ordered MgTe0.5Se0.5 (space group I-42d)
functional: r2SCAN
powder SHG coefficient: 5.23 pm/V
max. d_SHG (all polarizations parallel): 7.14 pm/V
Miller coefficient: 0.106 pm/V